Computed values

r2SCAN predicts that a Mg-for-Si substitution (Mg$_\text{Si}$) in orthorhombic SiS$_{2}$ (space group Ibam, no. 72) (1 in every 12 substituted) (remark: doubtful: it includes the strain energy of another functional's geometry) has a substitution energy of 1.91 eV.
HSE06 gives neutral antisite Bi on the Ta sublattice (Bi$_\text{Ta}$) in TaBiO$_{4}$ (space group Pnc2, no. 30) (24-atom supercell, elemental reference states) (remark: doubtful: it includes the strain energy of another functional's geometry) an E$_{f}$ of 7.96 eV.
GW (G0W0@PBEsol) predicts that an ultrathin sheet of Pt$_{2}$HfS$_{6}$ (space group R$\bar{3}$, no. 148) (layer count 2) has a calculated band gap of 2.45 eV.
HSE06 gives neutral antisite As on the Al sublattice (As$_\text{Al}$) in AlGaPAs (space group P3m1, no. 156) (supercell of 36 atoms) a calculated largest eigenvalue gap in the neighborhood of the Fermi level of 0.977 eV and a calculated HOMO-LUMO energy gap ΔE$_{HL}$ of 0.977 eV.